Calculated properties

When bulk Si (Fd-3m) is measured, the smallest direct gap is 3.37 eV (298 K).
Task: estimate the DFT (LDA) result for the (311) surface of diamond cubic Si (Fd-3m) (13.1 Å film, hydrogen-capped).
Answer: computed Eg (direct) 1.155 eV

Task: estimate the DFT (PBEsol) result for TiRhP (P-62m).
Answer: lowest optical phonon frequency at Γ (imaginary shown as negative) 104.2 cm^-1

Task: estimate the DFT (PBEsol) result for a neutral titanium vacancy in MgTiO3 (magnesium titanium oxide) (P-1) (supercell of 30 atoms).
Answer: total magnetization of the cell 4 Bohr magnetons

Q: What does MS1 give for Ba3BiAsS8 (P3m1)?
A: The mean atomic volume is 29 A^3/atom.

Q: What does PET-OMat-S (machine-learned potential) give for ordered Ag2Te0.5Se1.5S (Cm)?
A: The polycrystalline transverse sound velocity is 1.204 km s⁻¹ and the θD^el is 138.9 K.

Q: What does vdW-DF-C09 give for Ga5In2GeP2Sb6 (P1) (distant pair)?
A: The N(E) within ~0.4 eV of EF is 0.151 states/eV per atom.

Q: What does DFT (LDA) give for Pd5Se8 (palladium selenide) (I-4m2)?
A: The N(E) within ~0.4 eV of EF is 0.476 states/eV per atom.

Q: What does PET-OMat-S (machine-learned potential) give for Zn substituting for Be in BeHgS2 (I-42d) (1 in 8)?
A: The substitution energy E_sub is 0.5 eV.

Q: What does DFT (PBEsol) give for gold at the magnesium position in MgTi4InC2 (magnesium titanium indium carbide) (P-6m2) (1 out of 4)?
A: The N(E) within ~0.4 eV of EF is 0.597 states/eV per atom.

Task: estimate the DFT (PBEsol) result for Bi3Sb2S (C2/m).
Answer: N(E) within ~0.4 eV of EF 0.453 states/eV per atom

Q: What does hybrid DFT (HSE06) give for the brannerite Ti2UO6(1 1 0) surface (d_slab = 3.4 Å)?
A: The computed Eg is 2.2 eV.

Task: estimate the DFT (r2SCAN) result for Pd5Sn (R32).
Answer: a 4.837 Å, c-axis lattice parameter 13.89 Å, ρ 11.53 g/cm3, average nearest-neighbor distance 2.789 Å and smallest interatomic separation 2.786 Å